Computed values

| Compound | Symmetry | System | Theory | Remark | Result |
|---|---|---|---|---|---|
| CuPt2Zn(100) surface | No. 139 | thickness t = 9.9 Å | SOGGA | - | density of states within about 0.2 eV of the Fermi level 0.359 states/eV per atom |
| SSb2W(010) surface | No. 12 | thickness t = 6.4 Å | LDA | - | density of states within about 0.2 eV of the Fermi level 0.408 states/eV per atom |
| AuV6(10-10) surface | No. 148 | thickness t = 12.9 Å | r²SCAN | - | density of states within about 0.2 eV of the Fermi level 1.032 states/eV per atom |
| Ba2CaSr6(110) surface | No. 12 | thickness t = 10.8 Å | HSEsol | - | density of states within about 0.2 eV of the Fermi level 1.187 states/eV per atom |
| MoTa3 | No. 129 | - | r²SCAN | - | density of states within about 0.2 eV of the Fermi level 1.067 states/eV per atom |
| Al2Cu2Ni(010) surface | No. 8 | thickness t = 7.1 Å | HSE06 | doubtful | density of states within about 0.2 eV of the Fermi level 0.240 states/eV per atom |
| B2 CdTm(110) surface | - | thickness t = 5.2 Å | LDA | - | density of states within about 0.2 eV of the Fermi level 3.086 states/eV per atom; spin polarisation near the Fermi level -71.63 %; largest spin moment on one atom 1.305 μB |
| AgIn4Zr5 | No. 123 | - | rev-vdW-DF2 | - | density of states within about 0.2 eV of the Fermi level 0.666 states/eV per atom |
| B2Fe5(100) surface | No. 65 | thickness t = 7.2 Å | PBEsol | - | density of states within about 0.2 eV of the Fermi level 0.792 states/eV per atom; spin polarisation near the Fermi level -32.60 %; largest spin moment on one atom 2.848 μB |
| GaPt5Zn4 | No. 123 | - | vdW-DF2 | - | density of states within about 0.2 eV of the Fermi level 0.240 states/eV per atom |
| La6O2Sn3(101) surface | No. 139 | thickness t = 4.8 Å | WC | - | density of states within about 0.2 eV of the Fermi level 1.250 states/eV per atom |
| Ti2NSb | P63/mmc | (11-20) surface, 8.0 Å film | r²SCAN | - | density of states within about 0.2 eV of the Fermi level 0.610 states/eV per atom |
| Ta5Mo2 | - | (001) film, about 14 Å thick ({310} on the underlying cubic axes), with Hf for the outermost Ta | HSE06 | - | density of states within about 0.2 eV of the Fermi level 0.821 states/eV per atom |
| Au2Cu2PdZn2 | - | (001)-oriented slab, around 12 Å in thickness, indices relative to the ordered structure's axes, outermost Au exchanged for In | SG4 | - | density of states within about 0.2 eV of the Fermi level 0.357 states/eV per atom |
| GdPPt | No. 187 | - | PBEsol | - | density of states within about 0.2 eV of the Fermi level 0.404 states/eV per atom; mean Fermi velocity 4.363 10⁵ m/s; spin polarisation near the Fermi level -5.12 %; largest spin moment on one atom 6.998 μB |
| CCr2Ga | No. 166 | - | HSE12 | - | density of states within about 0.2 eV of the Fermi level 0.247 states/eV per atom; spin polarisation near the Fermi level -17.02 %; largest spin moment on one atom 2.500 μB |
| Br4Cs2F2Ta(110) surface | No. 12 | thickness t = 18.3 Å | BEEF-vdW | - | density of states within about 0.2 eV of the Fermi level 0.552 states/eV per atom |
| NbPt | - | (100) film, about 9 Å thick, with Ta for the outermost Nb | HSE06 | - | density of states within about 0.2 eV of the Fermi level 0.738 states/eV per atom |
| ordered Zr0.5Ti0.5C(11-20) surface | No. 166 | thickness t = 4.8 Å | r²SCAN+rVV10 | doubtful | density of states within about 0.2 eV of the Fermi level 0.475 states/eV per atom |
| AgAl5Co4(110) surface | No. 123 | thickness t = 8.0 Å | HISS | - | density of states within about 0.2 eV of the Fermi level 0.232 states/eV per atom |
| ScOsGe | P-62m | - | PBEsol | - | density of states within about 0.2 eV of the Fermi level 0.287 states/eV per atom |
| Co2PdTi2(101) surface | No. 127 | thickness t = 9.3 Å | PBEsol | - | density of states within about 0.2 eV of the Fermi level 0.904 states/eV per atom |
| CoNbTi2 | - | (110)-oriented slab, around 8 Å in thickness, indices relative to the ordered structure's axes, outermost Co exchanged for Fe | BEEF-vdW | - | density of states within about 0.2 eV of the Fermi level 0.991 states/eV per atom |
| Sc3Y2 | No. 139 | - | AM05 | - | density of states within about 0.2 eV of the Fermi level 1.754 states/eV per atom |